First-principles data

YAgAs2 (I4/mmm) by DFT-r2SCAN -> ε″ (interband, 0.5 eV) 14, ε″ (interband, 0.75 eV) 8.7, ε″ (interband, 1 eV) 11, ε″ (interband, 1.25 eV) 10, ε″ (interband, 1.5 eV) 10, ε″ (interband, 2 eV) 13
TiPt7Ge2 (I4/mmm, No. 139) by DFT-r2SCAN -> DOS at EF with SOC 0.35 per eV per atom
BaH6F8 (P-62c, No. 190) by r²SCAN + SOC -> spin splitting of the valence band 0.00 meV, conduction-electron spin splitting 0.00 meV
Pt2MnAl (P4/mmm, No. 123) by DFT-r2SCAN -> CIELAB lightness L* 79, CIELAB a* 2, b* (CIELAB color) 2, CIE 1976 a,b chroma 3